DFT results

In(CH3)3 adsorbed on the clean InAs(110) surface, molecular adsorbate, areal density 0.64 nm⁻² by r2SCAN+rVV10 (remark: partly dissociated, with a bond stretched by over 18%; at best metastable, as a reacted form is lower in r2SCAN+rVV10) → shortest bond from adsorbate In to surface As 2.69 Å, shortest bond from adsorbate C to surface In 2.25 Å, largest change in In-C bond length on adsorption 0.489 Å